| compound | symmetry | case | functional | remark | result |
|---|---|---|---|---|---|
| interstitial hydrogen in amorphous indium gallium zinc oxide (In:Ga:Zn = 4:2:3) | - | N = 168 atoms, sample 6, EF − E_CBM = 0, with respect to ½H2 | r²SCAN | a learned potential made the glass; not checked against measurements | minimum formation energy among the sites for charge +1 -1.36 eV; defect formation energy at the lowest-energy site (q = -1, only the hydride counted for q = -1) 0.92 eV |
| m-HfO2 | - | H(i), defect charge of -1 | r²SCAN | such values missed their lab check, which had only other elements; the frozen core may make Hf's shifts 10 to 20% too large | initial-state chemical shift of the Hf 4f binding energy with respect to the defect-free host, averaged over 2 atoms located 2.0 Å from the center of the defect -0.36 eV; initial-state Hf 4f BE shift vs. pristine bulk (one atom, 2.5 Å from defect center) -0.18 eV; initial-state Hf 4f BE shift vs. pristine bulk (one atom, 3.1 Å from defect center) -0.18 eV; initial-state chemical shift of the Hf 4f binding energy with respect to the defect-free host, averaged over 2 atoms located 3.2 Å from the center of the defect -0.15 eV; initial-state Hf 4f BE shift vs. pristine bulk (one atom, 4.0 Å from defect center) -0.42 eV; initial-state Hf 4f BE shift vs. pristine bulk (one atom, 4.2 Å from defect center) -0.32 eV |
| one Ag atom on suspended single-layer 1H-WSe2 containing one W vacancy | - | - | RPBE on r²SCAN+rVV10 geometries | the same calculation in r2SCAN+rVV10 missed its lab check | −ΔE_ads at the most stable site, relative to the free atom 1.82 eV; energy of the transition state for crossing the sheet, with the free atom as zero -1.79 eV; energy at the most stable site relative to an adatom on the pristine sheet -1.75 eV; energy relative to an adatom on the pristine sheet at the transition state for passing through -1.73 eV |
| monoclinic (P21/c) ZrO2 with Al on 12.5% and Si on 6.25% of cation sites and compensating vacancies on 3.12% of O sites | - | zero pressure, one Zr26Al4Si2O62 SQS | GGA-PBEsol | not checked against measurements | one third of the trace of the optical dielectric tensor 4.92 |
| the reaction CH2C(O)CHC(CH)O* + O* → CH2C(O)CHC(C)O* + OH* on Ru(0001) | - | - | rev-vdW-DF2 | this method missed its lab check | barrier height from the separately adsorbed reactants 1.51 eV |
| adsorbate-free Cu(111) | - | one impact of a neutral 25 eV Cl atom, incidence: normal, impact parameters: 0.71 Å and 1.90 Å (two first-layer Cu atoms), slab temperature: 0 K, depth origin: topmost host atom, positive downward | r²SCAN molecular dynamics | one trajectory, not a mean | Ek(slab) after 0.7 fs 0.00 eV; Ek(slab) after 5.9 fs 0.00 eV; Ek(slab) after 11 fs 0.01 eV; Ek(slab) after 16.3 fs 0.29 eV; Ek(slab) after 19.1 fs 3.09 eV; Ek(slab) after 25.6 fs 14.68 eV |
| SiBr3(a) → SiBr2(a) + Br(a) on the Si-terminated (110) face of Mo3Si | - | - | harmonic transition-state theory on optB88-vdW//rev-vdW-DF2 | the same calculation in rev-vdW-DF2 missed its lab check on barriers | log10 of the forward rate constant in s⁻¹ at 200 °C 10.6; log10 of the forward rate constant in s⁻¹ at 300 °C 11.0; log10 of the forward rate constant in s⁻¹ at 400 °C 11.2; log10 of the site-normalized backward rate constant in s⁻¹ at unit coverages, 300 °C 11.2 |
| a-MoO3 with 4.1 OH/nm² (Mo native oxide model) | - | reaction C6H11O* + H* → C6H12O at a full inhibitor layer of 3-hexyne (bound by hexyne + H* → C6H11*; 2.7 per nm²), cell footprint 1.46 nm² | rev-vdW-DF2//r²SCAN+rVV10 | r2SCAN+rVV10 missed its lab check on layers' densities and losses; one patch of a glass that a learned potential made; the reference surface relaxed to a lower form | activation barrier 1.20 eV; ΔE_rxn to the adsorbed products 0.80 eV; reaction energy after desorption of the gaseous product 2.47 eV; product desorption energy 1.67 eV |
| tetragonal Al3Ti | I4/mmm | (211) facet, outer planes as cut: Ti/Al/Al/Al at depths of 0.0/0.4/0.8/1.3 Å, axes: 3.8 × 3.8 × 8.6 Å | RPBE//rev-vdW-DF2 | not checked against measurements | specific surface energy (at mid-range chemical potentials) 1.99 J/m² |
| low-density amorphous InGaZnO4 (5.53 g/cm³) | - | O atom (bonded to 1 Ga and 2 Zn; 2.82 Å from the defect) at an O vacancy holding two H (charge 0; as two H on metals; the missing O was bonded to 1 Ga and 2 Zn; nearest metals Zn at 1.7 Å, Ga at 2.2 Å, Zn at 2.6 Å, Zn at 3.3 Å and Ga at 3.7 Å) | r²SCAN | not checked against measurements; a learned potential made the glass; includes a lasting rearrangement of the glass; with the core hole its sign may differ | initial-state contribution to the O 1s binding energy shift from the average over O atoms in the defect-free film -0.22 eV; initial-state contribution to the O 1s binding energy shift, referenced to the same atom with no defect present -0.57 eV |
| a-SiO2 with a surface fluorine concentration of 4.1 at./nm² | - | etch step (*O)2SiF2 + HCl(g) → (*O)SiClF2 + *OH (HCl breaking the Si-O back bond), attack on the 1.61 Å bond of the Si with pre-reaction bonds to F (1.56, 1.58 Å) and O (1.60, 1.61 Å), in a cell of 1.45 nm² | transition-state theory on HSE06-D3(BJ)//r²SCAN+rVV10 with a ωB97M-V cluster correction | r2SCAN+rVV10 missed its lab check on barriers; one patch of a glass that a learned potential made; one site of one small amorphous model; the surface is metastable, as it has a lower form | log₁₀ of the barrier-crossing rate (s⁻¹ per free site) from the gas phase at 25 °C and 1 Torr -20.4; log₁₀ of the barrier-crossing rate (s⁻¹ per free site) from the gas phase at 250 °C and 1 Torr -10.7; log₁₀ of the barrier-crossing rate (s⁻¹ per free site) from the gas phase at 600 °C and 1 Torr -5.4; log10(k/s⁻¹) for barrier crossing from the adsorbed state at 25 °C -16.0; log10(k/s⁻¹) for barrier crossing from the adsorbed state at 250 °C -4.5; log10(k/s⁻¹) for barrier crossing from the adsorbed state at 600 °C 1.6 |
| first intermediate in the aqueous oxidation of the Si-Si bond of Si(OH)3-SiH3 (a cluster model of silicon) by H2O2 | - | 3 further explicit waters, etchant at 1 mol/L, multistep oxidation; at this point: adduct | ωB97M-V/SMD//B3LYP-D4 | - | Wiberg bond index of the Si–Si bond to the leaving group 0.84; net atomic charge of the silicon centre from intrinsic atomic orbitals 1.52 e; IAO charge on the leaving Si 0.27 e |
| amorphous gallium zinc oxide with an atomic Ga:Zn ratio of 2:1 | - | Zn atom (neighbours O at 1.98, 1.99, 2.12, 2.12 and 2.27 Å; nearest metal Zn at 2.85 Å; 2.8 Å from the defect) at interstitial H (charge 0; as H on metal; nearest metals Zn at 1.7 Å, Ga at 1.9 Å, Ga at 2.6 Å, Zn at 2.8 Å and Ga at 3.4 Å) | HSE06 on r²SCAN geometries | a learned potential made the glass; the structure isn't a minimum in HSE06; this form is never the stable one in HSE06 | s-like net spin within the atom's PAW radius -0.001 electrons; p-electron spin moment of the atom within its PAW sphere -0.001 electrons; d component of the site-projected spin magnetisation (PAW sphere) 0.000 electrons |
| gaseous MoF4Cl | - | name: chlorotetrafluoromolybdenum | ωB97M-V//ωB97X-D3(BJ) | - | contribution of molybdenum 4d atomic orbitals to the molecular orbital holding the excess electron in the relaxed anion 65 %; contribution of fluorine 2p atomic orbitals to the molecular orbital holding the excess electron in the relaxed anion 18 %; contribution of chlorine 3p atomic orbitals to the molecular orbital holding the excess electron in the relaxed anion 11 %; portion of the geometry-optimised anion's extra-electron orbital falling outside the shells occupied in the free atoms 6 %; excess-electron orbital RMS radius (optimised anion) 1.4 Å |
| gaseous Rh(O2CH) | - | name: (formato)rhodium | CCSD(T)//ωB97X-D3(BJ) | not checked against measurements | ionisation energy (vertical) 8.85 eV; adiabatic ionization energy (AIE) 8.29 eV; vertical first electron affinity 1.03 eV |
| Al(N(CH3)2)I adsorbed on Al-terminated θ-CuAl2(001) | - | - | rev-vdW-DF2 | - | net adsorbate charge (Bader partitioning of the electron density) -0.03 e; adsorption-induced work function change at a coverage of one adsorbate per 1.46 nm² 0.27 eV; largest harmonic frequency of the adsorbed species 2993 cm⁻¹ |
| gaseous CrI3⁻ | - | quintet, anion of: chromium triiodide | ωB97X-D3(BJ) | - | shortest Cr–I bond length (central atom to ligand) 2.589 Å; longest center-to-ligand Cr–I distance 2.609 Å; smallest I–Cr–I bond angle 110 deg; maximum I-Cr-I angle 139 deg |
| amorphous Si3N4 with 4.3×10¹⁴ cm⁻² NH2 and 4.3×10¹⁴ cm⁻² NH | - | reaction [C2H3O2]* + Mo(C6H6)2 → [C2H3O2]Mo(C6H6)* + C6H6 at a full inhibitor layer of acetic acid (bound by AcOH + NH2* → C2H3O2* + NH3; 4.3 per nm²), less one molecule per cell,, cell footprint 1.16 nm² | rev-vdW-DF2//r²SCAN+rVV10 | not checked against measurements; from a constrained structure, not a true saddle; its edge-sharing tetrahedra may be unusually reactive; one patch of a glass that a learned potential made; the slab has a lower form; the true top may be higher | activation barrier relative to the adsorbed state 0.71 eV |
| a-InGaZnO (In:Ga:Zn = 1:3:6) | - | O atom (bonded to 1 Ga and 3 Zn; 2.89 Å from the defect) at an O vacancy holding two H (charge +2; as one H on metal and a hydroxyl; the missing O was bonded to 1 In, 1 Ga and 1 Zn; nearest metals Ga at 2.1 Å, Zn at 2.5 Å, In at 2.7 Å, Zn at 3.3 Å and Ga at 3.5 Å) | r²SCAN | such values missed their lab check; a learned potential made the glass | ¹⁷O quadrupole coupling constant (C_Q) -1.40 MHz; EFG asymmetry parameter η 0.43 |
| the gas-phase reaction Fe(acac)3 + HF → FeF(acac)2 + Hacac | - | acac: acetylacetonato | ωB97M(2)//ωB97M-V | not checked against measurements; a ground state's spin is unsure; the barrier from the reactants' complex may be much higher | enthalpy of activation, ΔH‡, at T = 298 K for a single step, with separated reactants as the zero of enthalpy 37.5 kJ/mol |
| a vacancy of Se beside a vacancy of Se in the same plane in free-standing monolayer InSe | - | - | r²SCAN+rVV10 | such values missed their lab check | transition level ε(0/1−) measured from the VBM 1.51 eV; transition level ε(0/1−) measured down from the CBM 0.56 eV; position of the 0/-1 defect transition level relative to E_vac -4.76 eV; transition level ε(1−/2−) measured from the VBM 2.37 eV; transition level ε(1−/2−) measured down from the CBM -0.30 eV; position of the -1/-2 defect transition level relative to E_vac -3.90 eV |
| tricarbonyl(1,3-cyclohexadiene)ruthenium adsorbed on Si0.5Ge0.5(100)-(2×1), with one H on each dimer atom | - | intact molecule, surface coverage 0.82 nm^-2 | RPBE-D3//r²SCAN+rVV10 | not checked against measurements; one random arrangement of the alloy | ΔE_ads (negative means binding) -0.46 eV |
| H/Si(110) surface, H-covered everywhere but the reaction site | - | reaction SiH2Cl* → SiH* + HCl(g) (elimination from an adsorbed fragment; the group's Cl leaves with one of its own H atoms) at two bonded surface atoms (Si-SiH2Cl and Si-H), cell cross-section 1.25 nm² parallel to the surface | RPBE//r²SCAN+rVV10 | not checked against measurements | activation energy 2.53 eV; reverse barrier from the adsorbed products 0.07 eV; overall reaction barrier, maximum energy rise from any state to a subsequent state, including product desorption 2.53 eV |
| a 4-atom Al cluster on monolayer MoS2 | - | lowest form found, unreacted with the surface | HSE06+D3(BJ)//r²SCAN+rVV10 | the same calculation in r2SCAN+rVV10 missed its lab check; the program warned about an electronic state | Eb/n relative to isolated adatoms (positive = attractive) 0.51 eV |
| amorphous In-Ga-Zn oxide (In:Ga:Zn = 1:1:4) | - | O atom (bonded to 2 In and 2 Zn at 1.93 to 2.19 Å), defect-free, quenched sample 2 | LAK on r²SCAN geometries | such values missed their lab check; a learned potential made the glass | ¹⁷O quadrupole coupling constant (C_Q) 2.97 MHz |
| splitting of CFCO* into co-products CF* and CO* on the (211) face of rhodium | - | - | harmonic transition-state theory on rev-vdW-DF2 | this method missed its lab check on barriers | log10 of the forward rate constant in s⁻¹ at 200 °C 6.2; log10 of the forward rate constant in s⁻¹ at 300 °C 7.5; log10 of the forward rate constant in s⁻¹ at 400 °C 8.5; log10 of the site-normalized backward rate constant in s⁻¹ at unit coverages, 300 °C -2.4 |
| gaseous AuH | - | name: gold monohydride | ωB97M-V without VV10//ωB97X-D3(BJ) | not checked against measurements | average static electronic dipole polarizability 5.33 Å^3 |
| rutile O2Sn | - | In(Sn), defects of charge -1 at 1×10²⁰ cm⁻³, no scattering by free electrons or holes, mean over crystal directions | PBEsol (partly with r²SCAN force constants) + T-matrix and Boltzmann transport | the same calculation in r2SCAN missed its lab check on dopants that give free carriers; the defect's scattering is probably a little low | phononic thermal conductivity kph at 200 K 58.6 W/(m·K); phononic thermal conductivity kph at 400 K 25.8 W/(m·K); phononic thermal conductivity kph at 600 K 16.4 W/(m·K) |
| transition state of the gas-phase protolysis Rh(Me-amd)(CO)2 + CH3OH → Rh(CH3O)(CO)2 + HMe-amd | - | singlet path; HMe-amd: N,N'-dimethylacetamidine, Me-amd: N,N'-dimethylacetamidinate | ωB97X-D3(BJ) | - | r(H–N) for the bond being formed 1.78 Å; BO_Mayer(H–N) of the forming bond 0.06 |
| acid dissociation [CoCl3(H2O)3] ⇌ [CoCl3(OH)(H2O)2]⁻ + H⁺ in water | - | - | LC-ωPBE-D3(BJ)/SMD//B3LYP-D4 with no outer waters and a literature proton hydration energy | the same calculation in ωB97M-V/SMD missed its lab check; the method's mean absolute error on like measurements is 4.1 log units; a closed shell was kept, though an open one is lower | negative base-10 logarithm of the acid dissociation constant at 25 °C 8.6 |
| amorphous TiO2 surface with an OH density of 4.1 nm⁻² | - | reaction C4H12NSi* + H2 → C4H13NSi + H* at a full inhibitor layer of bis(dimethylamino)dimethylsilane (bound by SiMe2(NMe2)2 + H* → SiC4H12N* + C2H7N; 2.0 per nm²), cell footprint 1.46 nm² | rev-vdW-DF2//r²SCAN+rVV10 | r2SCAN+rVV10 missed its lab check on layers' densities and losses; one patch of a glass that a learned potential made | reaction energy from the separated reactants to the adsorbed products 0.87 eV; reaction energy to the fully separated products, referenced to the separated reactants 1.92 eV; product desorption energy 1.05 eV |
| gas-phase reaction SiH3(NMe2) + NH3 → SiH3(NH2) + HNMe2 | - | - | CCSD(T)//PBE0-D3(BJ) | not checked against measurements | enthalpy of reaction at 298 K 4.6 kJ/mol |